clean Mo(110) surface, reaction [C4H7O]* + Mo(cht)(CO)3 → [C4H7O]Mo(cht)(CO)2* + CO (Mo(cht)(CO)3 = tricarbonyl(cycloheptatriene)molybdenum) at a full inhibitor layer of butanal (bound by butanal → C4H7O* + ½ H2; 5.9 per nm²), less one molecule per cell,, 1.54 nm² cell; r2SCAN+rVV10 (remark: not checked against measurements; a spectator ligand has slipped on or left its metal); final-state energy with products adsorbed, relative to reactants at infinite separation 0.63 eV; overall reaction energy, separated reactants to separated products 0.82 eV
attack of aqueous H₃PO₄ that severs the Zn–O bond of Zn(OH)(H₂O)₂–OSn(OH)₃ (a molecular model of indium, gallium, zinc or tin oxides such as IGZO or ITO), 3 further explicit waters, etchant at 1 mol/L, a path on which the metal first binds the new group; PBE0-D3(BJ)/SMD//B3LYP-D4 (remark: this method missed its lab check; the change with temperature is unreliable; the metal has fewer neighbors than in many solids, so may react far more easily than its film; the metal may hold too few waters; ωB97M-V's barriers on metals are below measured ones; forms with a further bridge, which can be much lower, were left out); log10 of the reaction rate per bond in 1/s from the Eyring equation at 80 °C with 1 M etchant 10.6; log10 of the reaction rate per bond in 1/s from the Eyring equation at 160 °C with 1 M etchant 11.0
adsorbed SiH₂Cl₂ on Si-terminated TaSi₂(101̄2); r2SCAN+rVV10//rev-vdW-DF2 (remark: the same calculation in rev-vdW-DF2 missed its lab check; some starts fell apart, so it may be short-lived); E_ads (negative if bound) -0.91 eV; formation energy relative to HCl(g), SiH₄(g) and H₂(g) -2.57 eV
H/Si₀.₅Ge₀.₅(100)-(2×1) with two H per dimer, one on each atom, surface Si atom (bonded to H, Si and Ge, and to O of the adsorbate; level with the adsorbate-free surface's top heavy atom) beside reacted Hf(OMe)4 (inserted into a surface Ge-Si bond), coverage 0.82 per nm²; HSE06 ΔSCF on r2SCAN+rVV10 geometries (remark: its lab check passed, but had no case like this; one random arrangement of the alloy; other products may be lower); Si 2p3/2 binding energy (referenced to the vacuum level of the adsorbate-free surface, calibrated to one measured line) 105.34 eV; Si 2p3/2 BE shift from the substrate signal 1.34 eV
unsupported (010) nanosheet comprising 6 cationic layers of orthorhombic Pca21-Hf₀.₅Zr₀.₅O₂, polar axis c, Hf and Zr in alternate planes, 2×1 cell, bare; r2SCAN+rVV10 (remark: not checked against measurements); avg. bond length (cation layer no. 1 from the surface, top/bottom avg.) 2.062 Å; avg. bond length (cation layer no. 2 from the surface, top/bottom avg.) 2.133 Å; avg. bond length (cation layer no. 3 from the surface, top/bottom avg.) 2.138 Å
monoclinic hafnium(IV) oxide in P2₁/c, monoclinic, interstitial gold atom (Auᵢ), net spin 0 μB at charge +1 and 1 μB at charge 0; HSE (remark: one charge is never the lowest (negative U)); ΔQ (+1/0) 2.78 amu^½ Å; largest shift in atomic position between the relaxed +1 and 0 charge states 0.22 Å
IrAl in Pm-3m, free-standing 1.91 nm thick (110) film, 9 atomic layers, 300 K, current along [1-10]; PBEsol + non-self-consistent spin-orbit coupling on rescaled r2SCAN geometries (remark: not checked against measurements); ballistic conductance per width G/W at -0.2 eV relative to the Fermi level 6.88 G₀/nm; ballistic conductance per width G/W at -0.1 eV relative to the Fermi level 6.30 G₀/nm; ballistic conductance per width G/W at +0.1 eV relative to the Fermi level 6.23 G₀/nm; ballistic conductance per width G/W at +0.2 eV relative to the Fermi level 6.59 G₀/nm
sixth transition state in the aqueous cleavage of the Ta-O bond of TaO(OH)2-OTaO(OH)2 (a cluster model of Ta2O5) by two HF, 3 further explicit waters, etchant at 1 mol/L, its parts already together, a path on which the metal first binds the new group; at this point: Ta-O breaks; ωB97M-V/SMD//B3LYP-D4; Wiberg bond order (WBO) of the tantalum–oxygen bond to the leaving group 0.03; IAO charge on the central Ta atom 2.02 e; IAO charge q(O) of the leaving atom -0.70 e